Crystal  Case  Functional  Interatomic separation r(Cd-P) for the 4 P atoms closest to Cd [angstrom]  Cd–P stretching force constant for the 4 nearest P neighbors [eV/Å²]
InP (indium phosphide)  In-site Cd (CdIn), charge state -1  r2SCAN meta-GGA  2.56  4.2